Relaxed structures from a DFT study of the reaction SiH3(NiPr2) → SiH3* + NiPr2* (dissociative adsorption) on bare anatase TiO2(101)

They can include metastable forms, forms that only their symmetry keeps from distorting, and reference structures, such as a clean host or a free molecule. Many lattices were held, and may come from another functional. Learned potentials proposed many of the starting structures, and made any amorphous part.

A slab (6 C, 17 H, 1 N, 96 O, 1 Si and 48 Ti atoms), relaxed in r2SCAN+rVV10 with the first 36 atoms held:
169
Lattice="11.3252 0 0 0 10.2475 0 0 0 32.5" pbc="T T F"
O 3.773 1.525 6
O 7.548 1.525 6
O 11.323 1.525 6
O 1.886 6.649 6
O 5.661 6.649 6
O 9.436 6.649 6
O 1.886 3.627 6.66
O 5.661 3.627 6.66
O 9.436 3.627 6.66
O 3.773 8.751 6.66
O 7.548 8.751 6.66
O 11.323 8.751 6.66
Ti 3.774 3.12 6.878
Ti 7.549 3.12 6.878
Ti 11.324 3.12 6.878
Ti 1.886 8.243 6.878
Ti 5.661 8.243 6.878
Ti 9.436 8.243 6.878
Ti 3.773 0.345 7.408
Ti 7.548 0.345 7.408
Ti 11.323 0.345 7.408
O 3.773 5.083 7.402
O 7.548 5.083 7.402
O 11.324 5.083 7.402
Ti 1.885 5.469 7.408
Ti 5.66 5.469 7.408
Ti 9.435 5.469 7.408
O 1.886 10.207 7.402
O 5.661 10.207 7.402
O 9.436 10.207 7.402
O 3.774 2.171 8.378
O 7.549 2.171 8.378
O 11.324 2.171 8.378
O 1.886 7.295 8.378
O 5.661 7.295 8.378
O 9.436 7.295 8.378
O 3.774 10.166 9.45
O 7.549 10.165 9.449
O 1.885 5.037 9.457
O 5.66 5.039 9.45
O 9.437 5.039 9.451
O 11.323 10.165 9.451
Ti 3.774 1.672 10.319
Ti 7.549 1.672 10.32
Ti 11.323 1.67 10.32
Ti 1.885 6.784 10.318
Ti 5.661 6.793 10.321
Ti 9.437 6.794 10.321
O 1.886 2.071 10.369
O 5.661 2.071 10.368
O 9.436 2.072 10.369
O -0.001 7.192 10.371
O 3.772 7.191 10.371
O 7.549 7.193 10.369
O 3.773 3.564 10.947
O 7.549 3.565 10.947
O 11.324 3.564 10.949
O 1.886 8.688 10.939
O 5.661 8.689 10.938
O 9.436 8.689 10.939
Ti 1.886 3.943 11.008
Ti 5.661 3.951 10.992
Ti 9.437 3.952 10.993
Ti 0.001 9.074 10.99
Ti 3.771 9.072 10.987
Ti 7.549 9.075 10.989
O 0.001 0.612 11.843
O 3.77 0.615 11.842
O 7.549 0.611 11.841
O 1.884 5.727 11.847
O 5.663 5.733 11.842
O 9.436 5.734 11.843
O 1.888 3.518 12.984
O 5.655 3.529 12.963
O 9.44 3.533 12.964
O 3.774 8.661 12.95
O 7.549 8.658 12.957
O 11.321 8.66 12.958
Ti -0.001 0.198 13.809
Ti 3.772 0.203 13.802
Ti 7.548 0.198 13.809
Ti 1.883 5.297 13.803
Ti 5.663 5.317 13.812
Ti 9.436 5.318 13.813
O 1.886 0.586 13.865
O 5.659 0.587 13.856
O 9.437 0.584 13.858
O -0.001 5.7 13.862
O 3.771 5.699 13.855
O 7.549 5.704 13.858
O 7.55 2.076 14.433
O 1.885 7.197 14.418
O 5.66 7.197 14.425
O 9.437 7.198 14.434
O 3.773 2.067 14.476
O 11.323 2.071 14.454
Ti 1.883 2.459 14.55
Ti 5.662 2.477 14.493
Ti 9.436 2.476 14.49
Ti 0.004 7.596 14.478
Ti 3.767 7.589 14.464
Ti 7.549 7.602 14.482
O 0.006 9.357 15.348
O 3.765 9.353 15.337
O 7.548 9.359 15.345
O 1.884 4.233 15.361
O 5.662 4.236 15.351
O 9.436 4.234 15.353
O 5.698 1.996 16.441
O 9.432 1.989 16.437
O 0.007 7.116 16.424
O 3.765 7.115 16.407
O 7.545 7.116 16.43
O 1.856 1.978 16.503
Ti 3.767 8.967 17.341
Ti 1.889 3.83 17.374
Ti 5.658 3.828 17.396
Ti 9.431 3.827 17.393
O 3.779 4.228 17.371
O 7.545 4.221 17.387
O 11.321 4.216 17.406
Ti 7.547 8.949 17.393
Ti 0 8.962 17.377
O 5.664 9.347 17.374
O 9.433 9.347 17.374
O 1.881 9.351 17.425
Ti 5.668 1.048 17.94
Ti 9.43 1.048 17.94
Ti 0 6.176 17.926
Ti 3.774 6.183 17.915
Ti 7.547 6.173 17.931
O 3.779 0.564 18.095
Ti 1.887 1.05 18.086
O 7.549 0.533 18.185
O 11.309 0.547 18.184
O 1.889 5.684 18.15
O 5.661 5.67 18.159
O 9.433 5.669 18.154
O 1.935 2.726 18.824
O 5.643 2.656 18.813
O 9.404 2.656 18.804
O 3.799 7.791 18.767
O 7.55 7.777 18.804
O 11.302 7.782 18.791
H 1.993 8.459 20.24
H 4.236 9.665 20.153
H 11.216 2.485 20.474
H 11.031 9.67 20.453
H 3.724 2.017 20.578
H 5.478 0.555 20.741
N 2.045 0.87 20.932
C 4.515 0.077 20.968
H 1.957 3.567 21.2
C 3.493 1.184 21.252
Si 1.107 2.361 21.294
C 2.027 8.605 21.32
C 11.263 9.902 21.494
H 3.049 8.454 21.657
C 1.451 9.965 21.7
H 10.741 0.57 21.783
H 1.41 7.826 21.777
H 4.693 9.703 21.85
H 10.858 9.097 22.111
C 3.726 1.665 22.688
H 0.679 2.274 22.721
H 4.782 1.925 22.805
H 1.634 10.139 22.772
H 3.141 2.549 22.95
H 3.502 0.876 23.412

A slab (6 C, 17 H, 1 N, 96 O, 1 Si and 48 Ti atoms), relaxed in r2SCAN+rVV10 with the first 36 atoms held:
169
Lattice="11.3252 0 0 0 10.2475 0 0 0 32.5" pbc="T T F"
O 3.773 1.525 6
O 7.548 1.525 6
O 11.323 1.525 6
O 1.886 6.649 6
O 5.661 6.649 6
O 9.436 6.649 6
O 1.886 3.627 6.66
O 5.661 3.627 6.66
O 9.436 3.627 6.66
O 3.773 8.751 6.66
O 7.548 8.751 6.66
O 11.323 8.751 6.66
Ti 3.774 3.12 6.878
Ti 7.549 3.12 6.878
Ti 11.324 3.12 6.878
Ti 1.886 8.243 6.878
Ti 5.661 8.243 6.878
Ti 9.436 8.243 6.878
Ti 3.773 0.345 7.408
Ti 7.548 0.345 7.408
Ti 11.323 0.345 7.408
O 3.773 5.083 7.402
O 7.548 5.083 7.402
O 11.324 5.083 7.402
Ti 1.885 5.469 7.408
Ti 5.66 5.469 7.408
Ti 9.435 5.469 7.408
O 1.886 10.207 7.402
O 5.661 10.207 7.402
O 9.436 10.207 7.402
O 3.774 2.171 8.378
O 7.549 2.171 8.378
O 11.324 2.171 8.378
O 1.886 7.295 8.378
O 5.661 7.295 8.378
O 9.436 7.295 8.378
O 1.887 5.036 9.461
O 5.66 5.04 9.452
O 9.437 5.041 9.45
O 3.774 10.167 9.454
O 7.548 10.165 9.45
O 11.322 10.166 9.454
Ti 3.777 1.671 10.32
Ti 7.548 1.672 10.321
Ti 11.322 1.669 10.32
Ti 1.885 6.775 10.3
Ti 5.659 6.797 10.321
Ti 9.436 6.798 10.32
O 1.887 2.072 10.371
O 5.661 2.073 10.371
O 9.436 2.071 10.37
O 0 7.194 10.371
O 3.769 7.193 10.373
O 7.548 7.195 10.368
O 7.549 3.565 10.948
O 11.323 3.564 10.946
O 1.885 8.69 10.941
O 5.659 8.689 10.94
O 9.436 8.689 10.941
O 3.775 3.564 10.953
Ti 1.886 3.924 11.039
Ti 5.661 3.955 10.995
Ti 9.437 3.951 10.991
Ti 0.005 9.072 10.997
Ti 3.765 9.072 10.995
Ti 7.547 9.075 10.99
O 0.011 0.619 11.848
O 3.763 0.62 11.848
O 7.547 0.613 11.841
O 1.878 5.735 11.843
O 5.662 5.738 11.842
O 9.434 5.736 11.841
O 1.883 3.528 13.003
O 5.656 3.541 12.968
O 9.451 3.534 12.959
O 3.778 8.672 12.958
O 7.546 8.663 12.959
O 11.315 8.67 12.961
Ti 1.881 5.301 13.747
Ti 3.779 0.211 13.805
Ti 7.547 0.203 13.81
Ti 11.32 0.208 13.81
Ti 5.656 5.33 13.814
Ti 9.43 5.329 13.804
O 3.768 5.714 13.842
O 1.887 0.599 13.9
O 5.658 0.592 13.864
O 9.438 0.59 13.857
O 7.544 5.715 13.853
O 11.322 5.702 13.865
O 7.548 2.084 14.417
O 1.881 7.213 14.4
O 5.657 7.205 14.436
O 9.435 7.201 14.434
O 3.778 2.075 14.481
O 11.323 2.075 14.488
Ti 5.662 2.491 14.497
Ti 9.432 2.484 14.487
Ti 0.008 7.596 14.483
Ti 3.756 7.594 14.474
Ti 7.545 7.607 14.485
Ti 1.887 2.419 14.654
O 9.402 4.239 15.341
O 0.011 9.366 15.348
O 3.757 9.364 15.347
O 7.549 9.368 15.347
O 1.907 4.29 15.361
O 5.643 4.251 15.358
O 5.722 2.016 16.44
O 9.399 1.996 16.44
O 0.021 7.135 16.424
O 3.744 7.128 16.412
O 7.548 7.126 16.433
O 1.902 2.093 16.57
Ti 1.888 3.848 17.208
O 11.31 4.268 17.284
Ti 3.766 9.003 17.343
Ti 5.654 3.837 17.407
Ti 9.444 3.849 17.371
O 3.76 4.215 17.43
O 7.541 4.223 17.403
Ti 7.557 8.957 17.396
Ti 11.321 8.966 17.355
O 5.671 9.351 17.38
O 9.437 9.366 17.366
O 1.872 9.387 17.485
Ti 5.669 1.055 17.929
Ti 9.423 1.069 17.949
Ti 0.003 6.179 17.937
Ti 3.756 6.208 17.927
Ti 7.543 6.178 17.93
O 3.796 0.596 18.062
O 1.883 5.704 18.148
O 9.427 5.675 18.147
O 7.559 0.543 18.201
O 11.301 0.551 18.209
O 5.653 5.684 18.152
Ti 1.852 0.893 18.474
O 5.642 2.657 18.82
O 9.497 2.686 18.806
O 3.788 7.813 18.773
O 7.557 7.784 18.806
O 11.274 7.795 18.779
O 1.634 2.895 18.973
H 0.071 4.768 19.898
H 4.54 9.574 20.123
H 3.656 1.816 20.151
N 2.095 0.456 20.315
Si 1.07 3.724 20.281
H 10.755 9.419 20.293
H 1.598 7.999 20.403
C 4.527 0.04 20.947
H 10.797 0.837 20.941
C 3.358 1.035 20.86
H 2.195 4.427 20.942
H 5.472 0.596 20.971
C 11.107 10.05 21.109
H 0.388 2.821 21.228
C 1.294 9.945 21.3
C 1.726 8.478 21.374
H 2.77 8.374 21.671
H 4.481 9.706 21.871
H 10.624 9.697 22.024
H 1.104 7.955 22.107
C 3.219 1.727 22.221
H 1.502 0.157 22.272
H 2.335 2.361 22.293
H 4.1 2.356 22.373
H 3.189 1.006 23.042

A slab (6 C, 17 H, 1 N, 96 O, 1 Si and 48 Ti atoms), relaxed in r2SCAN+rVV10 with the first 36 atoms held:
169
Lattice="11.3252 0 0 0 10.2475 0 0 0 32.5" pbc="T T F"
O 3.773 1.525 6
O 7.548 1.525 6
O 11.323 1.525 6
O 1.885 6.649 6
O 5.661 6.649 6
O 9.436 6.649 6
O 1.886 3.627 6.66
O 5.661 3.627 6.66
O 9.436 3.627 6.66
O 3.773 8.751 6.66
O 7.548 8.751 6.66
O 11.323 8.751 6.66
Ti 3.774 3.12 6.878
Ti 7.549 3.12 6.878
Ti 11.324 3.12 6.878
Ti 1.886 8.243 6.878
Ti 5.661 8.243 6.878
Ti 9.436 8.243 6.878
Ti 3.773 0.345 7.408
Ti 7.548 0.345 7.408
Ti 11.323 0.345 7.408
O 3.773 5.083 7.402
O 7.548 5.083 7.402
O 11.323 5.083 7.402
Ti 1.885 5.469 7.408
Ti 5.66 5.469 7.408
Ti 9.435 5.469 7.408
O 1.886 10.207 7.402
O 5.661 10.207 7.402
O 9.436 10.207 7.402
O 3.773 2.171 8.378
O 7.549 2.171 8.378
O 11.324 2.171 8.378
O 1.886 7.295 8.378
O 5.661 7.295 8.378
O 9.436 7.295 8.378
O 5.661 5.04 9.449
O 9.437 5.04 9.45
O 1.886 5.041 9.45
O -0.001 10.159 9.455
O 3.773 10.16 9.453
O 7.55 10.161 9.452
Ti -0.001 1.661 10.323
Ti 3.774 1.666 10.322
Ti 7.549 1.666 10.322
Ti 1.887 6.794 10.321
Ti 5.662 6.793 10.321
Ti 9.438 6.794 10.322
O 1.886 2.066 10.37
O 5.662 2.066 10.369
O 9.437 2.066 10.371
O -0.001 7.194 10.37
O 3.774 7.193 10.369
O 7.549 7.194 10.368
O -0.001 3.562 10.938
O 3.774 3.562 10.938
O 7.55 3.563 10.938
O 5.661 8.686 10.949
Ti 1.885 3.948 10.987
Ti 5.661 3.948 10.986
Ti 9.438 3.948 10.986
O 1.887 8.686 10.951
O 9.437 8.686 10.95
Ti 3.773 9.074 10.995
Ti 7.548 9.072 10.993
Ti 11.324 9.071 11.002
O -0.001 0.602 11.847
O 3.775 0.604 11.845
O 7.548 0.606 11.845
O 1.885 5.733 11.844
O 5.662 5.731 11.842
O 9.439 5.732 11.843
O 1.887 3.527 12.95
O 5.662 3.526 12.952
O 9.436 3.528 12.953
O 0.002 8.641 12.979
O 3.772 8.644 12.97
O 7.552 8.647 12.963
Ti 3.773 0.177 13.816
Ti 7.547 0.184 13.815
Ti 11.323 0.17 13.819
Ti 1.887 5.315 13.807
Ti 5.665 5.314 13.807
Ti 9.441 5.312 13.808
O 1.887 0.564 13.861
O 5.661 0.565 13.862
O 9.438 0.566 13.861
O 0 5.699 13.866
O 3.774 5.699 13.859
O 7.551 5.699 13.856
O -0.001 2.065 14.419
O 3.775 2.064 14.425
O 7.549 2.064 14.426
O 5.664 7.188 14.441
Ti 1.882 2.46 14.466
Ti 5.657 2.466 14.472
Ti 9.438 2.462 14.471
O 1.888 7.183 14.464
O 9.438 7.187 14.453
Ti 3.775 7.586 14.5
Ti 7.551 7.591 14.488
Ti 11.323 7.587 14.526
O 1.886 4.216 15.337
O 5.664 4.218 15.34
O 9.437 4.218 15.342
O 3.772 9.344 15.36
O 7.55 9.346 15.356
O 11.323 9.348 15.367
O 1.879 1.968 16.413
O 5.664 1.969 16.423
O 9.446 1.968 16.417
O 3.797 7.094 16.45
O 7.544 7.099 16.435
O 11.317 7.098 16.476
Ti 1.89 3.815 17.358
Ti 5.664 3.802 17.377
Ti 9.436 3.809 17.372
O -0.001 4.199 17.376
O 3.781 4.198 17.36
O 7.547 4.194 17.363
Ti 3.772 8.925 17.4
Ti 7.548 8.925 17.4
Ti 11.323 8.912 17.418
O 1.884 9.317 17.399
O 5.661 9.317 17.396
O 9.436 9.316 17.402
Ti 1.883 1.031 17.915
Ti 5.661 1.027 17.923
Ti 9.438 1.028 17.918
Ti 7.548 6.146 17.93
Ti -0.001 6.135 18.005
Ti 3.784 6.146 17.957
O 1.9 5.65 18.12
O 3.772 0.525 18.153
O 7.548 0.523 18.153
O 11.324 0.532 18.166
O 5.67 5.635 18.164
O 9.424 5.64 18.151
O 1.906 2.641 18.779
O 5.657 2.63 18.797
O 9.417 2.634 18.786
O 7.547 7.747 18.809
O 3.771 7.761 18.816
O 11.321 7.766 18.843
H 0.056 5.156 19.948
H 3.701 4.228 19.981
H 11.248 2.715 20.358
H 3.477 5.936 20.539
C 3.859 4.939 20.799
H 4.935 5.033 20.968
Si 0.62 5.359 21.339
H 1.324 6.656 21.318
H 2.092 2.14 21.429
C 11.308 2.426 21.408
H 11.11 1.351 21.467
N 1.719 4.147 21.822
C 1.352 2.729 21.994
H 10.511 2.932 21.962
C 3.15 4.431 22.054
H 10.718 5.444 22.168
H 3.603 3.464 22.3
H 2.979 6.366 23.027
C 3.379 5.369 23.236
H 4.448 5.478 23.441
C 1.41 2.313 23.462
H 1.203 1.243 23.564
H 2.391 2.505 23.903
H 0.663 2.867 24.039
H 2.889 4.987 24.134

A slab (6 C, 17 H, 1 N, 96 O, 1 Si and 48 Ti atoms), relaxed in r2SCAN+rVV10 with the first 36 atoms held:
169
Lattice="11.3252 0 0 0 10.2475 0 0 0 32.5" pbc="T T F"
O 3.773 1.525 6
O 7.548 1.525 6
O 11.323 1.525 6
O 1.885 6.649 6
O 5.661 6.649 6
O 9.436 6.649 6
O 1.886 3.627 6.66
O 5.661 3.627 6.66
O 9.436 3.627 6.66
O 3.773 8.751 6.66
O 7.548 8.751 6.66
O 11.323 8.751 6.66
Ti 3.774 3.12 6.878
Ti 7.549 3.12 6.878
Ti 11.324 3.12 6.878
Ti 1.886 8.243 6.878
Ti 5.661 8.243 6.878
Ti 9.436 8.243 6.878
Ti 3.773 0.345 7.408
Ti 7.548 0.345 7.408
Ti 11.323 0.345 7.408
O 3.773 5.083 7.402
O 7.548 5.083 7.402
O 11.323 5.083 7.402
Ti 1.885 5.469 7.408
Ti 5.66 5.469 7.408
Ti 9.435 5.469 7.408
O 1.886 10.207 7.402
O 5.661 10.207 7.402
O 9.436 10.207 7.402
O 3.773 2.171 8.378
O 7.549 2.171 8.378
O 11.324 2.171 8.378
O 1.886 7.295 8.378
O 5.661 7.295 8.378
O 9.436 7.295 8.378
O 5.661 5.04 9.45
O 9.436 5.04 9.45
O 1.886 5.041 9.45
O 3.773 10.161 9.453
O 7.548 10.162 9.451
O 11.324 10.16 9.455
Ti 3.773 1.666 10.323
Ti 7.549 1.668 10.322
Ti 11.324 1.661 10.322
Ti 1.886 6.793 10.322
Ti 5.661 6.793 10.321
Ti 9.437 6.793 10.321
O 1.886 2.066 10.37
O 5.661 2.067 10.369
O 9.437 2.066 10.37
O 3.773 7.193 10.37
O 7.548 7.193 10.37
O 11.324 7.193 10.371
O 3.773 3.563 10.939
O 7.549 3.563 10.939
O 11.324 3.563 10.938
O 1.886 8.686 10.949
O 5.661 8.687 10.948
O 9.436 8.687 10.948
Ti 1.884 3.948 10.987
Ti 5.661 3.948 10.986
Ti 9.438 3.947 10.987
Ti 3.773 9.073 10.994
Ti 7.548 9.074 10.991
Ti 11.323 9.071 11.002
O 3.774 0.605 11.846
O 7.548 0.607 11.844
O 11.324 0.605 11.847
O 1.885 5.732 11.844
O 5.66 5.73 11.843
O 9.438 5.731 11.843
O 1.885 3.526 12.953
O 5.66 3.525 12.954
O 9.437 3.525 12.954
O -0.001 8.644 12.975
O 3.771 8.646 12.968
O 7.55 8.65 12.961
Ti 3.773 0.18 13.817
Ti 7.549 0.185 13.815
Ti 11.323 0.172 13.818
Ti 1.885 5.312 13.807
Ti 5.66 5.311 13.808
Ti 9.437 5.311 13.808
O 1.886 0.566 13.86
O 5.66 0.568 13.86
O 9.436 0.567 13.859
O 3.773 5.697 13.861
O 7.548 5.699 13.855
O 11.323 5.696 13.867
O 3.773 2.064 14.429
O 7.548 2.065 14.429
O 11.323 2.065 14.427
O 5.66 7.188 14.438
O 9.436 7.186 14.447
Ti 1.883 2.461 14.471
Ti 5.66 2.464 14.474
Ti 9.439 2.463 14.473
O 1.886 7.184 14.453
Ti 3.774 7.589 14.497
Ti 7.548 7.591 14.483
Ti 11.323 7.584 14.521
O 1.889 4.215 15.341
O 5.663 4.216 15.343
O 9.43 4.215 15.342
O 3.774 9.344 15.361
O 7.549 9.348 15.355
O 11.322 9.35 15.363
O 1.881 1.966 16.419
O 5.66 1.964 16.426
O 9.437 1.966 16.425
O 3.78 7.095 16.448
O 7.538 7.104 16.425
O 11.323 7.101 16.462
Ti 1.883 3.81 17.367
Ti 5.661 3.797 17.377
Ti 9.436 3.804 17.372
O 3.775 4.193 17.366
O 7.545 4.18 17.376
O 11.323 4.198 17.36
Ti 3.771 8.921 17.406
Ti 7.549 8.926 17.399
Ti 11.323 8.911 17.407
O 1.886 9.315 17.399
O 5.659 9.314 17.401
O 9.436 9.315 17.403
Ti 1.882 1.028 17.921
Ti 5.659 1.024 17.929
Ti 9.44 1.028 17.929
Ti 3.779 6.139 17.948
Ti 7.544 6.144 17.913
Ti 11.32 6.132 17.992
O 1.894 5.641 18.143
O 5.667 5.637 18.138
O 9.417 5.647 18.112
O 0 0.525 18.165
O 3.77 0.519 18.165
O 7.548 0.522 18.16
O 1.893 2.637 18.789
O 5.649 2.628 18.8
O 9.449 2.634 18.797
O 3.77 7.748 18.821
O 7.545 7.739 18.802
O 0.001 7.761 18.829
H 11.178 5.173 19.844
H 3.66 4.5 19.98
H 4.636 5.876 20.609
H 0.274 2.52 20.86
C 3.946 5.069 20.874
H 2.336 6.432 20.892
H 2.698 2.962 21.25
Si 0.1 5.279 21.333
H 4.503 4.372 21.506
C 2.729 5.662 21.573
H 0.038 6.724 21.631
C 0.752 2.371 21.834
N 1.632 4.682 21.773
H 1.07 1.327 21.89
H 10.279 4.562 21.926
C 1.968 3.27 22.011
H 0.012 2.533 22.623
H 3.833 7.188 22.636
C 3.12 6.388 22.859
H 2.239 6.835 23.325
C 2.583 3.047 23.392
H 2.779 1.982 23.547
H 3.53 3.577 23.51
H 3.581 5.712 23.583
H 1.899 3.393 24.172

A slab (6 C, 17 H, 1 N, 96 O, 1 Si and 48 Ti atoms), relaxed in r2SCAN+rVV10 with the first 36 atoms held:
169
Lattice="11.3252 0 0 0 10.2475 0 0 0 32.5" pbc="T T F"
O 3.773 1.525 6
O 7.548 1.525 6
O 11.323 1.525 6
O 1.885 6.649 6
O 5.661 6.649 6
O 9.436 6.649 6
O 1.886 3.627 6.66
O 5.661 3.627 6.66
O 9.436 3.627 6.66
O 3.773 8.751 6.66
O 7.548 8.751 6.66
O 11.323 8.751 6.66
Ti 3.774 3.12 6.878
Ti 7.549 3.12 6.878
Ti 11.324 3.12 6.878
Ti 1.886 8.243 6.878
Ti 5.661 8.243 6.878
Ti 9.436 8.243 6.878
Ti 3.773 0.345 7.408
Ti 7.548 0.345 7.408
Ti 11.323 0.345 7.408
O 3.773 5.083 7.402
O 7.548 5.083 7.402
O 11.323 5.083 7.402
Ti 1.885 5.469 7.408
Ti 5.66 5.469 7.408
Ti 9.435 5.469 7.408
O 1.886 10.207 7.402
O 5.661 10.207 7.402
O 9.436 10.207 7.402
O 3.773 2.171 8.378
O 7.549 2.171 8.378
O 11.324 2.171 8.378
O 1.886 7.295 8.378
O 5.661 7.295 8.378
O 9.436 7.295 8.378
O 5.661 5.041 9.45
O 1.886 5.041 9.451
O 9.436 5.041 9.45
O 3.773 10.161 9.453
O 7.549 10.162 9.452
O 11.324 10.16 9.455
Ti 3.774 1.667 10.322
Ti 7.549 1.668 10.322
Ti 11.324 1.662 10.322
Ti 1.886 6.794 10.321
Ti 5.661 6.794 10.321
Ti 9.437 6.795 10.321
O 1.886 2.067 10.371
O 5.661 2.068 10.37
O 9.437 2.067 10.371
O 3.774 7.194 10.37
O 7.549 7.195 10.369
O 11.324 7.194 10.371
O 3.773 3.564 10.939
O 7.549 3.564 10.94
O 11.324 3.563 10.939
O 5.661 8.687 10.949
Ti 1.885 3.948 10.987
Ti 5.661 3.949 10.987
Ti 9.438 3.949 10.987
O 1.886 8.687 10.95
O 9.437 8.687 10.951
Ti 3.773 9.073 10.995
Ti 7.548 9.074 10.993
Ti 11.324 9.072 11.003
O 3.775 0.606 11.845
O 7.548 0.608 11.845
O 11.323 0.605 11.847
O 1.884 5.734 11.844
O 5.661 5.732 11.842
O 9.439 5.733 11.843
O 1.886 3.53 12.952
O 5.661 3.528 12.954
O 9.436 3.53 12.954
O 0 8.644 12.978
O 3.771 8.647 12.969
O 7.551 8.651 12.964
Ti 3.774 0.182 13.815
Ti 7.548 0.187 13.815
Ti 11.323 0.174 13.819
Ti 1.885 5.318 13.806
Ti 5.662 5.315 13.808
Ti 9.438 5.316 13.808
O 1.886 0.569 13.859
O 5.66 0.57 13.861
O 9.436 0.57 13.86
O -0.001 5.702 13.867
O 3.773 5.702 13.859
O 7.55 5.702 13.857
O 3.774 2.067 14.428
O 7.548 2.067 14.429
O 11.323 2.068 14.423
O 5.662 7.191 14.439
Ti 1.883 2.463 14.467
Ti 5.66 2.468 14.475
Ti 9.439 2.466 14.472
O 1.886 7.186 14.464
O 9.437 7.189 14.452
Ti 3.775 7.59 14.499
Ti 7.549 7.593 14.488
Ti 11.323 7.589 14.526
O 1.887 4.219 15.339
O 5.662 4.222 15.343
O 9.434 4.221 15.342
O 3.771 9.349 15.359
O 7.55 9.35 15.356
O 11.322 9.353 15.366
O 1.878 1.973 16.415
O 5.662 1.973 16.426
O 9.442 1.972 16.42
O 3.797 7.099 16.448
O 7.54 7.103 16.434
O 11.313 7.105 16.473
Ti 1.887 3.821 17.357
Ti 5.661 3.806 17.381
Ti 9.434 3.814 17.373
O 3.779 4.202 17.365
O 7.545 4.198 17.367
O 11.322 4.204 17.373
Ti 3.77 8.931 17.399
Ti 7.547 8.931 17.4
Ti 11.322 8.918 17.415
O 1.883 9.323 17.399
O 5.66 9.323 17.397
O 9.435 9.322 17.402
Ti 1.882 1.037 17.918
Ti 5.659 1.031 17.926
Ti 9.437 1.033 17.921
Ti 7.545 6.151 17.93
Ti 11.321 6.141 18.002
Ti 3.782 6.151 17.955
O 1.897 5.657 18.114
O 3.771 0.53 18.157
O 7.547 0.528 18.156
O 11.323 0.535 18.167
O 5.667 5.639 18.168
O 9.421 5.646 18.15
O 1.9 2.647 18.782
O 5.655 2.634 18.8
O 9.422 2.639 18.789
O 3.768 7.767 18.814
O 7.546 7.753 18.808
O 11.322 7.771 18.84
H 0.052 5.143 19.919
H 3.635 4.215 20.041
H 11.262 2.675 20.403
H 3.387 5.942 20.516
C 3.783 4.965 20.825
H 4.858 5.08 20.992
Si 0.53 5.354 21.341
H 1.177 6.68 21.364
H 11.172 1.31 21.515
H 2.11 2.196 21.516
C 11.318 2.392 21.455
N 1.653 4.189 21.88
H 10.489 2.862 21.994
C 1.337 2.761 22.061
C 3.075 4.515 22.103
H 10.585 5.368 22.104
H 3.545 3.571 22.404
H 2.875 6.496 22.974
C 3.283 5.515 23.236
H 4.349 5.644 23.443
C 1.387 2.373 23.537
H 1.227 1.297 23.658
H 2.35 2.619 23.991
H 0.605 2.903 24.089
H 2.789 5.172 24.148
